Computed values

1. As impurity in strained Ge(001) under Cl (ε = −4%, Δμ_Cl = −0.2 eV): VASP (PBE) critical Δμ for surface clearing -0.655 eV, average surface stress 0.311 N/m, distance to the nearest phase boundary 0.36 eV, ΔE (segregation) -0.951 eV